DFT results

formula & symmetry & system & theory & remark & result \\
\hline
monoclinic CHf$_3$N$_4$Zr$_2$ & C2/m & neutral C antisite on the N site (next to 6 Hf), simulation box of 30 atoms & DFT-HSE06 & - & average DOS within approximately ±0.4 eV of the Fermi level 0.214 states/eV per atom \\
cubic PdSnTi$_6$ & Pm$\bar{3}$ & neutral Ti antisite on the Sn site, 32-atom cell, μ$_i$ = μ$_i$(pure element) & DFT-HSE06 & doubtful: it includes the strain energy of another functional's geometry & formation energy 2.42 eV \\
tetragonal Ba$_2$La$_2$N$_{10}$TiZr$_3$ & I4mm & - & WC & - & average DOS within approximately ±0.4 eV of the Fermi level 0.554 states/eV per atom \\
orthorhombic Ag$_2$Al$_8$Cu$_3$ & Cmmm & (110) surface, slab thickness = 20.5 Å & HSEsol & doubtful: it includes the strain energy of another functional's geometry & surface energy γ 1.19 J m-2 \\